[r2SCAN+rVV10] 180° domain wall on the (10-10) plane in wurtzite GaN, zigzag polarity-inversion boundary (IDB*), -1% strain along both axes perpendicular to the polar axis (remark: not checked against measurements; small changes of the gap are unreliable): computed band gap (of a single domain, on the supercell's k-mesh) = 2.4 eV, computed band gap (with the walls, on the supercell's k-mesh) = 2.5 eV, valence band edge relative to a single domain's = -0.02 eV, conduction band edge relative to a single domain's = 0.04 eV
[HSE06 on r2SCAN+rVV10 geometries] defect-pyrochlore-type CdZrO3, stress-free, space group Fd-3m (remark: not checked against measurements; the defect-pyrochlore cell is probably only metastable; the defect-pyrochlore cell's phonons weren't tested): computed band gap = 0.7 eV
[HSE06 on r2SCAN+rVV10 geometries] stack of α-In2Se3-type In2S3 (fourfold side down), α-In2Se3-type In2S3 (fourfold side up) and α-In2Se3-type In2S3 (fourfold side up) (bottom to top) in AbBcA BaCcB CbAaC stacking, anion positions in capital letters, lowest atomic plane first (remark: not checked against measurements): computed band gap = 0.3 eV
[HSE06] tetragonal (P42/nmc) phase of HfO2 with cation-site V on 6.25% of cation sites and anion-site N on 3.12% of anion sites, zero stress, one Hf30V2O62N2 special quasirandom structure (SQS) (remark: not checked against measurements; the tetragonal cell is distorted, and is tetragonal only on average): computed band gap (counting any defect levels) = 4.2 eV
[PBEsol] polar orthorhombic (Pca21) Hf0.5Zr0.5O2 with Ce on 12.5% of the cation sites, zero stress, one Hf14Zr14Ce4O64 special quasirandom structure (SQS) (remark: not checked against measurements): computed band gap (counting any defect levels) = 2.0 eV
[HSE06 on r2SCAN+rVV10 geometries] polar orthorhombic (Pca21) Hf0.5Zr0.5O2 with V on 6.25% of the cation sites and N on 3.12% of the anion sites, stress-free, one quasi-random Hf15Zr15V2O62N2 cell (remark: not checked against measurements): computed band gap (counting any defect levels) = 3.7 eV
[r2SCAN+rVV10] Ge-substituted GaN in the zinc blende structure, 12.5% of cation sites, charge-balanced by empty cation sites (4.17% of cation sites), zero stress, one Ga40Ge6N48 special quasirandom structure (SQS) (remark: the same calculation in HSE06 missed its lab check): computed band gap (counting any defect levels) = 1.3 eV
[LDA] Gd-doped layered hexagonal GaN (8.33% of cation sites, layers held flat), epitaxially strained to the (0001) plane of the wurtzite phase at +2% biaxial strain, single Ga44Gd4N48 SQS (remark: the same calculation in HSE06 missed its lab check; 4f levels left out): computed band gap (counting any defect levels) = 1.7 eV
[PBEsol] monoclinic (P21/c) ZrO2 with Mg on 3.12% of the cation sites and Nb on 6.25% of the cation sites, stress-free, one quasi-random Zr29Nb2MgO64 cell (remark: not checked against measurements): computed band gap (counting any defect levels) = 3.0 eV
[HSE06 on r2SCAN+rVV10 geometries] wurtzite AlN with Sc on 25% of the cation sites, (0001) film at 0% biaxial strain, one quasi-random Al36Sc12N48 cell, uniform polarization reversal through the layered hexagonal structure: computed band gap (at the transition state) = 2.8 eV
[LDA] ZrO2:Sr (Pca2₁, 3.12% cation-site substitution, 1.56% of O sites vacant for charge balance), in-plane lattice fixed to the polar phase's (001) plane at +3% biaxial strain, most stable orientation of this phase, one Zr31SrO63 special quasirandom structure (remark: not checked against measurements): computed band gap (counting any defect levels) = 3.5 eV
[LDA] zinc blende GaN with Mg on 25% of the cation sites and Nb on 12.5% of the cation sites, stress-free, one quasi-random Ga30Mg12Nb6N48 cell (remark: the same calculation in HSE06 missed its lab check): computed band gap (counting any defect levels) = 1.1 eV